Y₄GeSb₂Te (space group #10) by r2SCAN+rVV10 => mean Bader charge (Y) 1.73 e, mean Bader charge (Ge) -2.01 e, mean Bader charge (Sb) -1.73 e, mean Bader charge (Te) -1.43 e
AmBr₂ (space group #62) by r2SCAN+rVV10 => mean Bader charge (Am) 1.48 e, mean Bader charge (Br) -0.74 e
LiTlHgTe2 (space group C2/m) by r2SCAN+rVV10 => mean Bader charge (Li) 0.88 e, mean Bader charge (Tl) 0.49 e, mean Bader charge (Hg) 0.13 e, mean Bader charge (Te) -0.75 e
La₆PtO₁₂ (space group #148) by DFT (r2SCAN) => mean Bader charge (La) 2.13 e, mean Bader charge (Pt) 1.96 e, mean Bader charge (O) -1.23 e
BaCaCd2F8 (space group Pmmm) by DFT (r2SCAN) => mean Bader charge (Ba) 1.70 e, mean Bader charge (Ca) 1.70 e, mean Bader charge (Cd) 1.53 e, mean Bader charge (F) -0.81 e
monoclinic Sr₂FeWO₆ by r2SCAN+U => mean Bader charge (Sr) 1.64 e, mean Bader charge (Fe) 1.52 e, mean Bader charge (W) 3.16 e, mean Bader charge (O) -1.33 e
C₇H₈CuIN₂O₂ (space group #2) by r2SCAN+rVV10 => mean Bader charge (N) -1.30 e, mean Bader charge (H) 0.17 e, mean Bader charge (Cu) 0.45 e, mean Bader charge (C) 0.52 e, mean Bader charge (O) -1.20 e, mean Bader charge (I) -0.45 e
Sr₆AlSb₂ (space group #189) by r2SCAN+rVV10 => mean Bader charge (Sr) 1.21 e, mean Bader charge (Al) -2.87 e, mean Bader charge (Sb) -2.20 e